First-principles data

r2SCAN on r2SCAN+rVV10 geometries predicts that an F atom (bonded to C; one of 2 alike) of intact adsorbed CF2 on bare CoSi2(111), ending in a Si-Co-Si trilayer (coverage 0.91 per nm²) (remark: at best metastable, as a reacted form is lower) has a ground-state QTAIM charge of F of -0.67 e, a Bader atomic charge q(F) in the core-hole final state, hole charge counted of 0.01 e and a Bader electron gain ΔN of the adsorbate in response to core ionization (overestimates the transferred charge) of 0.65.
r2SCAN on r2SCAN+rVV10 geometries gives polar orthorhombic Pca2₁ Hf0.5Zr0.5O2 with Al on an Hf site paired with a vacant O site at the 180° domain wall on (110) (with the tetragonal pattern reversed and the polar layers in register, cations ordered in planes that alternate along c, charge +1, defect at (0, 0, 0) and (0.25, -0.25, 0.25) of the non-polar parent's cell, 3-fold O site, one defect per 74 Å² of wall, wall moving with oxygen crossing the cation plane) (remark: not checked against measurements; depends on the cell's width) an E_b of the pristine domain wall (same wall area) of 0.262 eV.
scalar-relativistic r2SCAN gives a neutral Cl atom interacting with a neutral Cr atom in vacuum (lowest-lying state found, measured from the free-atom dissociation limit) (remark: not checked against measurements) an E_int at R = 0.2 Å of 7853.4 eV, an E_int at R = 0.25 Å of 5006.4 eV, an E_int at R = 0.3 Å of 3283.2 eV, an E_int at R = 0.35 Å of 2239.1 eV, an E_int at R = 0.4 Å of 1575.4 eV and an E_int at R = 0.45 Å of 1137.1 eV.
r2SCAN on HSE06 geometries gives C on O's site next to N on O's site in α-Al2O3 in R-3c (charge +1, spin 1, about C1 symmetry, nucleus: Al with 4 O at 1.75 to 2.18 Å, 1 N at 1.90 Å and 1 C at 2.02 Å, 2.02 Å from the atom with the most spin) (remark: the ground state is unsure; the isotropic part lacks core polarization) an a_iso(²⁷Al) of -17.5 MHz and a ²⁷Al anisotropic hyperfine constant b (A∥ = a + 2b) of 3.91 MHz.
ωB97M(2) with measured sublimation enthalpies and rev-vdW-DF2's formation energy of the solid gives the reaction Ti(N(CH3)2)2Cl2(g) + 5/2 [AlI3]2(g) + 13/2 H2(g) → Al3Ti(s) + 2 AlCl(g) + 2 CH3NCH2(g) + 15 HI(g) (remark: the same calculation in ωB97M-V missed its lab check) a change in enthalpy on reaction, ΔH, at 298 K of 21.67 eV.
r2SCAN+rVV10 gives a surface Al atom (bonded to 3 N and F; 1.8 Å below the adsorbate-free surface's top heavy atom) beside reacted AlMe2Cl (split into C2H6Al (on Al and F) and Cl (on Al)) on (0001) surface of AlN with three fluorine atoms for every four outermost aluminum atoms (coverage 1.00 × 10¹⁴ cm⁻²) (remark: the slab has an unscreened polarization field; other products may be lower) a d_min(Al–N) of 1.86 angstrom, a maximum bond distance r_max(Al–N) of 1.91 angstrom and an Al-F bond distance of 1.93 angstrom.
HSE06-D3(BJ)//r2SCAN+rVV10 gives the reaction O-H* + Ru(EtCp)2 → O-Ru(EtCp)* + EtCpH (Ru(EtCp)2 = bis(ethylcyclopentadienyl)ruthenium) at a full inhibitor layer of benzotriazole (bound by benzotriazole + OH* → C6H4N3* + H2O; 2.1 per nm²) on non-crystalline SiO2 with 4.1 surface OH groups per square nanometer (1.45 nm² supercell) (remark: not checked against measurements; one patch of a glass that a learned potential made; the separated products may be too high; the slab has a lower form) an E(separated products) − E(separated reactants) of 1.95 eV.
HSE06 on r2SCAN geometries gives an O atom (bonded to 1 In, 1 Ga and 1 Zn; 2.70 Å from the defect) at interstitial H (charge -1; as H on metal; nearest metals Zn at 1.8 Å, In at 1.9 Å, In at 2.8 Å, Ga at 2.8 Å and In at 3.1 Å) in reduced-density amorphous InGaZnO4 (ρ = 5.24 g cm⁻³) (remark: such values missed their lab check; a learned potential made the glass; usually not the lowest form at this charge; the sign means little, as η is near 1) an electric quadrupole coupling constant C_Q of the O-17 nucleus of 4.77 MHz.
rev-vdW-DF2 gives Al/Co-terminated CoAl(110) with F in a subsurface interstitial position (energetically most favourable site up to 2.15 Å into the slab, at 1.5 F atoms per square nanometre) a lowest of the three vibrational frequencies of F (host atoms fixed) of 282 cm⁻¹, a middle of the three vibrational frequencies of F (host atoms fixed) of 324 cm⁻¹ and a ν_max(F) (highest of 3 modes, fixed host) of 459 cm⁻¹.
r2SCAN meta-GGA gives an In atom (bonded to 5 O; 3.69 Å from the defect) at an O vacancy holding two H (charge 0; as two H on metals; the missing O was bonded to 2 Ga and 1 Zn; nearest metals Zn at 1.9 Å, Ga at 1.9 Å, Ga at 2.1 Å, Ga at 3.0 Å and Ga at 3.1 Å) in a-InGaZnO (In:Ga:Zn = 1:1:4) (remark: not checked against measurements; a learned potential made the glass; includes a lasting rearrangement of the glass; with the core hole its sign may differ) an In 1s binding energy shift in the initial-state approximation, relative to the In mean in the pristine film of -0.39 eV and an In 1s BE shift (initial state only, same atom, defective minus pristine) of 0.19 eV.
r2SCAN with semicore states predicts that an O atom (bonded to 2 Ga and 1 Zn at 1.85 to 2.10 Å) in non-crystalline Ga-Zn oxide of metal composition Ga:Zn = 1:1 (defect-free, melt-quenched sample 2) (remark: such values missed their lab check; a learned potential made the glass) has an electric quadrupole coupling constant C_Q of the O-17 nucleus of 5.35 MHz.
optB88-vdW//rev-vdW-DF2 predicts that adsorbed cyclo-C(CH2CH3)CH2CH2CH2CH on the (111) surface of rhodium (remark: the same calculation in rev-vdW-DF2 missed its lab check on binding energies) has a free energy of adsorption with harmonic vibrational contributions at 200 °C and 10 Pa of -0.12 eV, a free energy of adsorption with harmonic vibrational contributions at 300 °C and 10 Pa of 0.16 eV and a free energy of adsorption with harmonic vibrational contributions at 400 °C and 10 Pa of 0.44 eV.